Within r²SCAN+rVV10, AsSe2 (C2) is found to have an average volume per atom of 27 A^3/atom.
Within DFT (r2SCAN), MnAl2Si (P63/mmc) is found to have a mean absorption cross section per unit volume of a small sphere in water at wavelengths from 400 to 700 nm of 6.9 μm² per μm³.